r2SCAN+rVV10 predicts that a free-standing (110) film of 8 cation layers cut from monoclinic (P21/c) Hf0.5Zr0.5O2 (Hf and Zr in alternate planes, with 1 H2O taken up on each face per 38 Å² cell) (remark: not checked against measurements; sensitive to the arrangement of H) has a vacuum-level difference ΔE_vac between the two sides (absolute value) of 0.09 eV and a change in ionization potential relative to the bare film (from the bulk VBM, averaged over both surfaces) of 0.76 eV.
RPBE//PBE0-D3(BJ) gives the gas-phase reaction Ni(Me-amd)2 → Ni(CH3NC(CH3)NCH2) + HMe-amd (HMe-amd: N,N'-dimethylacetamidine, Me-amd: N,N'-dimethylacetamidinate) (remark: not checked against measurements; a ground state's spin is unsure) a molar reaction enthalpy at 298 K of 201.3 kJ mol⁻¹.
binary-encounter-Bethe (BEB) theory on Hartree-Fock orbitals with an ωB97M-V threshold predicts that gaseous AlCl2(OMe) (name: dichloro(methoxo)aluminium) (remark: not checked against measurements) has a total electron impact ionisation cross-section at 100 eV of 12.4 Å², a total electron impact ionisation cross-section at 200 eV of 9.82 Å², a total electron impact ionisation cross-section at 500 eV of 5.73 Å² and a total electron impact ionisation cross-section at 1000 eV of 3.46 Å².
RPBE gives Si_Co at an edge ⟨a⟩ dislocation with a prismatic glide plane in hexagonal Co in P63/mmc (1/3⟨11-20⟩(1-100) slip system, line direction ξ = [0001], 1 defect per 8.2 Å of line length) (remark: the same calculation in r2SCAN missed its lab check in other metals) an E_b to the dislocation, positive if attractive of 0.25 eV.
B2GP-PLYP-D3(BJ)//ωB97X-D3(BJ) predicts that the gas-phase dissociative electron attachment e⁻ + Me2CO → CH3CO + CH3⁻ (parent molecule: acetone) (remark: not checked against measurements) has a thermochemical threshold at 0 K of 3.52 eV.
r2SCAN+rVV10//rev-vdW-DF2 predicts that the Ta(HCl)(NH)Cl adsorbate on an ε-TaN(10-11) slab with N termination (remark: the same calculation in rev-vdW-DF2 missed its lab check; some starts fell apart, so it may be short-lived) has a formation energy ΔE_f with respect to solid tantalum and gaseous HCl, NH3 and H2 of -3.90 eV.
r2SCAN with semicore states gives a Zn atom (bonded to 4 O at 1.91 to 2.06 Å) in amorphous InGaZnO4 generated with a cooling rate of 270 K/ps (pristine, quenched model 3) (remark: such values missed their lab check; a learned potential made the glass) a ⁶⁷Zn quadrupolar coupling constant C_Q of -19.4 MHz.
r2SCAN+rVV10//rev-vdW-DF2 predicts that the surface dissociation step N2H4(ad) → 2 NH2(ad) on rhodium(211) (remark: not checked against measurements; the slab's lower magnetic state isn't used) has a surface reaction energy ΔE, each adsorbate in its own cell of -2.23 eV.
PBE0-D3(BJ)//ωB97X-D3(BJ) predicts that cleavage of the BCl(OH)–Cl bond in gas-phase BCl2(OH) (remark: not checked against measurements) has a ΔE_diss(0 K) of 5.07 eV.
r2SCAN predicts that S at the Σ27 (115) symmetric tilt grain boundary (tilt axis [1-10]) in fcc Cu (solute at the most compressed Cu site of the GB, 1 atom per 1.00 nm²) (remark: this method missed its lab check) has an impurity segregation energy with respect to the substitutional position in bulk Cu (negative = attractive) of -0.07 eV.
ωB97M-V//r2SCAN+rVV10 predicts that benzotriazole adsorbed on amorphous SiO2 with 4.1 Si-CH3 per nm² (molecular adsorption, coverage 0.69 nm⁻²) (remark: not checked against measurements; one small patch, and a learned potential made the glass) has a binding energy to the surface (negative if bound) of -0.99 eV.
transition-state theory on r2SCAN+rVV10 predicts that the reaction HfCpCl3 → C5H4Cl3Hf* + H* (by C-H scission; HfCpCl3 = trichloro(cyclopentadienyl)hafnium) at a full inhibitor layer of acetic acid (bound by AcOH → C2H3O2* + ½ H2; 7.4 per nm²), less one molecule per cell, on clean tungsten (110) surface (supercell area 1.48 nm², p_gas = 10 Pa) (remark: not checked against measurements; from a constrained structure, not a true saddle; the final products' energy is unknown; with estimated vibrations) has a log10 of the site-normalized net reaction rate in s⁻¹ at 150 °C, with competing channels neglected of -41.7, a log10 of the site-normalized net reaction rate in s⁻¹ at 250 °C, with competing channels neglected of -34.1 and a log10 of the site-normalized net reaction rate in s⁻¹ at 350 °C, with competing channels neglected of -28.9.
transition-state theory on HSE06-D3(BJ)//r2SCAN+rVV10 predicts that the reaction O-H* + Ru(EtCp)2 → O-Ru(EtCp)* + EtCpH (Ru(EtCp)2 = bis(ethylcyclopentadienyl)ruthenium) at a full inhibitor layer of butylphosphonic acid (bound by BuPO3H2 + OH* → PC4H10O3* + H2O; 3.3 per nm²), less one molecule per cell, on amorphous HfO2 with 6.7 OH per 100 Å² of surface (supercell area 1.19 nm², p_gas = 10 Pa) (remark: not checked against measurements; an unconfirmed saddle; one patch of a glass that a learned potential made; with estimated vibrations) has an Arrhenius activation energy referenced to the adsorbed state at 250 °C of 2.31 eV, a log10 of the rate constant from the adsorbed state in s⁻¹ at 250 °C of -10.0, a log10(k_−1/s⁻¹) for the reverse step at 250 °C of 11.4 and a log10 of the reaction probability per impingement at T = 250 °C of -15.1.
PBEsol on HSE06 geometries gives the Va_C–Va_Si center in 3C-CSi in F-43m (3C polytype, charge 0, spin 1, about C3v symmetry, nucleus: Si with 4 C at 1.88 to 1.89 Å, 4.65 Å from the atom with the most spin, mean of 3 alike) an atomic spin population (Voronoi partitioning) of 0.004 electrons.
r2SCAN with HSE06 band edges predicts that a Mo_i center in corundum-type Ga2O3 (under the most favourable growth conditions for the dopant, Δμ_Mo = -0.09 eV relative to the elemental phase) (remark: a lower state may be missing; an unsure finite-size correction; the guest may have taken a host atom's site; not checked against measurements) has an energy of formation for net charge +6 with the electron chemical potential at the VBM of -11.38 eV, an energy of formation for net charge +5 with the electron chemical potential at the VBM of -9.95 eV, an energy of formation for net charge +4 with the electron chemical potential at the VBM of -8.03 eV, an energy of formation for net charge +3 with the electron chemical potential at the VBM of -5.31 eV and a ΔH_f (E_F = E_VBM + E_g/2) of 1.24 eV.
rev-vdW-DF2 predicts that gaseous In2(C2H7N2)2(Me)4 (C2H7N2 has SMILES CN(C)[NH-]) (from the crystal with space group P-1, 1 formula unit per primitive cell, hypothetical packing copied from the Ga analogue) has a dipole moment of 0.00 D, a lowest harmonic wavenumber of 14 1/cm, an In-C bond length (avg.) of 2.173 angstrom and an In-N bond length (avg.) of 2.269 angstrom.